Task: estimate the DFT-PBEsol result for a CaAgAsO4(100) slab in I-4, tetragonal (13.9 Å thick layer).
Answer: ionization energy 5.71 eV

Q: What does HSE12 give for the (010) surface of SrAuSbTe3 in P21/m (6.6 Å film)?
A: The theoretical electronic band gap is 1.44 eV.